cubic HfO2 (110) (distorted by relaxation)/tetragonal TiAl (101) interface, which rearranged by r2SCAN+rVV10 (remark: this method missed its lab check) -> bulk static dielectric constant of the film material along the film normal 31.9, ion-clamped dielectric constant of the film's bulk crystal perpendicular to the film plane 4.93
orthorhombic BaPd (010)/tetragonal RuO2 (110) interface by r2SCAN+rVV10 -> work of separation per unit area 2.11 J/m², shortest interfacial contact distance 2.56 Å, contact potential -3.34 eV
Y in place of Ni at the interface of NiSi0.5Ge0.5(010) on Si0.5Ge0.5(001), 1.62×10¹⁴ per cm² by HSE06 (remark: another sort of site lies lower; a lone dopant may differ; an idealized interface; the same calculation in r2SCAN failed its lab check) -> barrier height for electrons (ΦB,n) 0.52 eV, hole barrier height 0.40 eV
a-HfO2–crystalline Ru3W interface by r2SCAN (remark: a learned potential made the glass) -> work function of the metal surface exposed by separating the interface 4.861 eV, W_sep (unrelaxed) 2.036 J/m²
P63/mmc CuAlO2(10-10) on Fm-3m MgO(100) by r2SCAN+rVV10 -> work of separation per unit area 1.14 J/m², shortest interfacial contact distance 1.94 Å, interfacial dipole shift 1.80 eV
tetragonal AgGaS2 (101) on tetragonal CuGaSe2 (101) by r2SCAN+rVV10 (remark: not checked against measurements) -> valence band discontinuity ΔEv (positive if higher in AgGaS2) -0.93 eV, conduction band discontinuity ΔEc (positive if higher in AgGaS2) 0.07 eV
a-BeO gate dielectric on 4H-SiC by dielectric-dependent PBE0 (remark: a learned potential made the glass) -> calculated band gap of the dielectric 8.334 eV
rhombohedral CuAlO2 (01-12) on rhombohedral RbErO2 (0001) by r2SCAN+rVV10 with HSE06 band edges (remark: 4f levels left out) -> valence band discontinuity ΔEv (positive if higher in CuAlO2) -2.38 eV, conduction band discontinuity ΔEc (positive if higher in CuAlO2) -3.97 eV
Fdd2 PdF4(110) on Pmc21 InGaN2(010) [wurtzite (10-10)] by r2SCAN+rVV10 -> work of separation per unit area 1.91 J/m², shortest interfacial contact distance 1.50 Å, interfacial dipole shift 3.79 eV
Ir (001) deposited on SrF2 (110) (fluorite structure) by r2SCAN+rVV10 (remark: this method failed a lab check: a work of adhesion's change between two substrates) -> interface separation energy 0.57 J/m², work of adhesion Wad (at most 2γ_metal) 0.57 J/m², equilibrium wetting angle θeq 147 deg
P42/mnm Ti2N(210) on P21/c La2Si2O7(001) by r2SCAN+rVV10 -> shortest interfacial contact distance 2.05 Å, interfacial dipole shift 1.17 eV
a-LuO1.29N0.14 gate dielectric on 4H-SiC by dielectric-dependent PBE0 (remark: a learned potential made the glass) -> calculated band gap of the dielectric 4.171 eV